Compound, Space group, System, Theory, Remark, Result
monoclinic ZrO2, "P21/c, No. 14", "Tc substitutional on Zr, charge +2, spin 1/2, about C1 symmetry, nucleus: O with 1 Tc at 2.15 Å, 3 Zr at 2.18 to 2.31 Å and 2 O at 2.38 to 2.44 Å, 2.15 Å from the atom with the most spin", r2SCAN on HSE06 geometries, in a test radical the isotropic part was over 25% off the all-electron value, Fermi contact hyperfine coupling a_iso of ¹⁷O 0.88 MHz; anisotropic part b of the ¹⁷O hyperfine interaction (A∥ = a_iso + 2b) 2.54 MHz
alpha-Al2O3, "R-3c, No. 167", "C–Ge complex (C_Al–Ge_Al), charge +1, spin 1/2, about C3 symmetry, nucleus: O with 4 Al at 1.84 to 1.97 Å, 2.57 Å from the atom with the most spin, mean of 3 alike", PBEsol on HSE06 geometries, -, Fermi contact hyperfine coupling a_iso of ¹⁷O -6.35 MHz; anisotropic part b of the ¹⁷O hyperfine interaction (A∥ = a_iso + 2b) -2.78 MHz; ¹⁷O quadrupole coupling constant 2.33 MHz; Voronoi spin population of the atom 0.019 electrons
baddeleyite-type HfO2, -, "Ba–S complex (Ba_Hf–S_O), charge -1, spin 1/2, on the O site with 3 Hf at a mean 2.08 Å, about C1 symmetry, nucleus: O with 4 Hf at 2.14 to 2.29 Å, 2.89 Å from the atom with the most spin", PBEsol on HSE06 geometries, this charge is never the stable one, Fermi contact hyperfine coupling a_iso of ¹⁷O -5.13 MHz; anisotropic part b of the ¹⁷O hyperfine interaction (A∥ = a_iso + 2b) -2.27 MHz; ¹⁷O quadrupole coupling constant -1.02 MHz; Voronoi spin population of the atom 0.014 electrons
ZrHfO4, "Pc, No. 7", "Al–La complex (Al_Hf–La_Zr), polar orthorhombic phase, Hf and Zr in alternate (001) planes, charge -1, spin 1/2, about C1 symmetry, nucleus: O with 2 Zr at 2.05 to 2.16 Å and 1 Hf at 2.12 Å, 4.57 Å from the atom with the most spin", HSE, this charge is never the stable one, Fermi contact hyperfine coupling a_iso of ¹⁷O -2.38 MHz; anisotropic part b of the ¹⁷O hyperfine interaction (A∥ = a_iso + 2b) -2.80 MHz; ¹⁷O quadrupole coupling constant 1.70 MHz; asymmetry parameter η 0.64; Voronoi spin population of the atom 0.015 electrons; p contribution to the site's PAW-sphere spin magnetisation 0.013 electrons
rutile SnO2, -, "F–N complex (F_O–N_O), charge +1, spin 1/2, about C2v symmetry, nucleus: O with 3 Sn at 2.07 Å, 2.94 Å from the atom with the most spin, mean of 4 alike", PBEsol on HSE06 geometries, -, Fermi contact hyperfine coupling a_iso of ¹⁷O 0.05 MHz; anisotropic part b of the ¹⁷O hyperfine interaction (A∥ = a_iso + 2b) -2.78 MHz; ¹⁷O quadrupole coupling constant 6.16 MHz; Voronoi spin population of the atom 0.014 electrons
β-Ga2O3, -, "Hf–Li complex (Hf_Ga–Li_Ga), charge 0, spin 1/2, on the Ga site with 6 O at a mean 2.00 Å and the Ga site with 6 O at a mean 2.00 Å, about C1 symmetry, nucleus: O with 2 Ga at 1.90 to 2.06 Å and 1 Li at 2.13 Å, with the most spin", PBEsol on HSE06 geometries, -, Fermi contact hyperfine coupling a_iso of ¹⁷O -22.8 MHz; anisotropic part b of the ¹⁷O hyperfine interaction (A∥ = a_iso + 2b) -85.9 MHz; ¹⁷O quadrupole coupling constant -7.60 MHz; Voronoi spin population of the atom 0.590 electrons
C-type Y2O3, -, "Al–Zr complex (Al_Y–Zr_Y), charge 0, spin 1/2, on the Y site with 6 O at a mean 2.28 Å and the Y site with 6 O at a mean 2.28 Å, about C1 symmetry, nucleus: O with 4 Y at 2.23 to 2.29 Å, 2.27 Å from the atom with the most spin", r2SCAN on HSE06 geometries, in a test radical the isotropic part was over 25% off the all-electron value, Fermi contact hyperfine coupling a_iso of ¹⁷O -16.9 MHz; anisotropic part b of the ¹⁷O hyperfine interaction (A∥ = a_iso + 2b) -3.89 MHz
alpha-quartz SiO2, "P3221, No. 154", "C–K complex (C_O–K_i), charge 0, spin 1/2, about C1 symmetry, nucleus: O with 2 Si at 1.61 to 1.62 Å, 2.78 Å from the atom with the most spin", DD-PBE0 on HSE06 geometries, -, Fermi contact hyperfine coupling a_iso of ¹⁷O -4.98 MHz; anisotropic part b of the ¹⁷O hyperfine interaction (A∥ = a_iso + 2b) -4.74 MHz; ¹⁷O quadrupole coupling constant -5.30 MHz; Voronoi spin population of the atom 0.026 electrons